First-principles data

When SiHBr₃ (P6₃, no. 173) (under 8 GPa) is calculated with r²SCAN+D3(BJ), the atomic volume is 20.8 A^3/atom.